Simulation summary

Formula & Symmetry & System & Method & Remark & Result & lab value \\
\hline
Ca$_{3}$NbO$_{4}$ & P2/c & - & r²SCAN & - & minimum optical phonon frequency ω$_{min}$ at the Γ point (imaginary modes negative) -113.3 1/cm & - \\
Ni2AgSn & P63/mmc & on the lattice of Ni2InSn & LDA & - & density of states N(E) averaged over approximately E$_{F}$ ± 0.2 eV 0.629 states/eV per atom & - \\
NaAgTe & P6$_{3}$/mmc & - & WC & without LO-TO splitting & highest optical phonon frequency at Γ 173 1/cm & - \\
Hg$_{3}$ZnTe$_{4}$ & I$\bar{4}$2m & - & GAM & - & minimum optical phonon frequency ω$_{min}$ at the Γ point (imaginary modes negative) 21.52 1/cm & - \\
Au$_{2}$Cu$_{3}$ & I4/mmm & pressurized to 3 GPa & HSE06 & - & calculated band gap 0.00 eV & - \\
Al$_{2}$PSb & R3m & +2.4% (0001) biaxial strain & HSE06 & - & calculated band gap 0.94 eV & - \\
TlAuI2 & C2/m & - & HSE06 & - & calculated min. direct gap 2.917 eV & - \\
Hf$_{2}$TiS$_{6}$ & R$\bar{3}$ & - & PET-MAD-S 1.6 (machine-learned potential) & doubtful: it includes the strain energy of another functional's geometry & enthalpy of formation -1.73 eV atom⁻¹ & - \\
Pb$_{7}$S$_{2}$Se$_{3}$Te$_{2}$ & R3m & - & PET-OMAD-S (machine-learned potential) & - & enthalpy of formation -0.27 eV atom⁻¹ & - \\
W$_{3}$Co & Pm$\bar{3}$n & at the lattice parameters of V$_{3}$Co & PBEsol & - & density of states N(E) averaged over approximately E$_{F}$ ± 0.2 eV 1.176 states/eV per atom; spin polarisation in the vicinity of the Fermi level -1.61 % & - \\
CaCu2InS4 & I-42m & - & r²SCAN & - & calculated band gap 0.00 eV & - \\
Heusler TiNi$_{2}$Ga & - & - & PBEsol & without LO-TO splitting & highest optical phonon frequency at Γ 255 1/cm & - \\
Nb$_{3}$B$_{4}$ & Immm & -2.4% (100) biaxial strain & r²SCAN+SOC & - & calculated band gap 0.00 eV & unstrained Nb3B4 (Immm): band gap 0 eV (metallic, no gap) \\
K2FeGeTe4 & I-42m & +1% uniaxial strain along [001] & M06-SX & doubtful: the cell isn't fully relaxed & magnetic moment 0.50 Bohr magnetons per atom & - \\
RbZn2BO3Cl2 & R32 & - & MACE-MPA-0 (machine-learned potential) & - & enthalpy of formation -1.98 eV atom⁻¹ & - \\
LiO8 & Cm & +3% shear strain between [010] and [100] & PBEsol & without LO-TO splitting & highest optical phonon frequency at Γ 1508 1/cm & - \\